DFT results

- MnCo2Au (Pmm2): DFT (LDA) (remark: doubtful: it includes the strain energy of another functional's geometry) enthalpy of formation 0.28 eV per atom
- AlCl3 (C2/m), (001) plane strained biaxially by +0.75%: DFT-PBE calculated minimum direct band gap 5.208 eV
- AuNi2 (Immm): r2SCAN+rVV10 (remark: doubtful: it includes the strain energy of another functional's geometry) enthalpy of formation 0.12 eV per atom
- Pb3PSb (P2), P2 order: DFT-PBE DOS within ~0.4 eV of E_F 0.368 states/eV per atom
- ZrSi2CGe2 (Imm2): DFT-PBEsol cell volume per atom 18.5 A^3/atom
- CsCl-type CsH (Pm-3m), +2.25% shear strain between [110] and [001]: DFT (LDA) (remark: doubtful) directionally averaged hole effective mass (harmonic mean) 0.349 m_0
- Sc2O2Se (I4/mmm): RPBE cell volume per atom 15.4 A^3/atom
- Ga2AlP3 (I-4m2), with the lattice vectors of Ga2AlAs3: PET-MAD-S 1.6 (machine-learned potential) C44 52.94 GPa, Poisson's ratio (Hill) 0.160, longitudinal sound velocity v_l (polycrystalline) 5.849 km/s, transverse elastic wave velocity in the polycrystal 3.722 km/s, θ_D^el 429.2 K